DFT results

Q: What does r2SCAN give for hexagonal Zr4InAlC2 (space group P-6m2, No. 187)?
A: The ε″ (interband, 3 eV) is 13 and the ε″ (interband, 5 eV) is 11.